Calculated properties

formula, space group, system, theory, result
trigonal Al₂Zn(10-10) surface, "P-3m1, No. 164", 9.7-Å-thick slab, PBE+D3, work function Φ 4.1 eV
rhombohedral ordered Si₀.₅Ge₀.₅, "R-3m, No. 166", "-1% biaxial epitaxial strain on (0001), i.e. {111} referred to the cubic parent cell", PBEsol, unit cell dimension a 3.893 Å; unit cell dimension c 19.31 Å
monoclinic PdPt₃Si₄, "Pm, No. 6", "ε_biaxial = +1.5%, strain plane (010) in the ordered-cell basis", PBE, mean density of states in a window of roughly ±0.4 eV centred on E_F 0.254 states/eV per atom
tetragonal Co₂YB₂, "I4/mmm, No. 139", "Co-site Fe (FeCo), 1 out of 10", PBE, mean density of states in a window of roughly ±0.4 eV centred on E_F 0.403 states/eV per atom
monoclinic TiGeSi(001) surface, "C2/c, No. 15", 8.6-Å-thick slab, r²SCAN+rVV10, work function Φ 3.9 eV
Sn2Si3Ge5, Cm, "neutral Si vacancy (next to 4 Ge), 30-atom cell, from the pure elements", PBE, E_f 2.1 eV
rhombohedral HgCdSSe, "R3m, No. 160", "neutral Hg on the Se site (HgSe), biaxially strained by -3% in the (0001) plane (ordered-cell indices), supercell of 28 atoms", HSE06, calculated largest energy gap near the Fermi level 0.875 eV; calculated electronic gap between occupied and empty levels 0.360 eV
tetragonal ordered Hf₀.₅Zr₀.₅O₂, "P-4m2, No. 115", -, PBE, unit cell dimension a 3.605 Å; unit cell dimension c 5.262 Å
tetragonal V₄SrCs₂O₁₂, "P4/mmm, No. 123", "O-site F (F_O) (2-fold site), with 8.33% fluorine", PBE, unit cell dimension a 8.050 Å; unit cell dimension c 5.730 Å; average distance from the dopant site to its 2 nearest neighbors 1.958 Å; change in average atomic volume 1.843 %
tetragonal Cd₃F₂Cl₄, "I4/mmm, No. 139", -, PBE+D3, CBM effective mass 0.33 m_e
trigonal AlIn₂AsSb₂(11-20) surface, "P3m1, No. 156", 4.5-Å-thick slab, PBE, EA 3.7 eV
rutile hafnium oxide, -, "O-site F (FO), with 25% fluorine", r2SCAN, unit cell dimension a 5.048 Å; unit cell dimension c 3.075 Å; average distance from the dopant site to its 3 nearest neighbors 2.286 Å; change in average atomic volume 5.014 %